Simulation summary

Ti3InN4 [Pm-3m], C substituting for N (next to 6 Ti), 1 in 16 / DFT-PBEsol / substitution energy E$_{sub}$: 1.5 eV
Co$_7$Zr$_4$Ge$_6$ [Im$\bar{3}$m, cubic], Hf substitutional on Zr, 1 out of 8 / DFT-PBE / substitution energy E$_{sub}$: 0.1 eV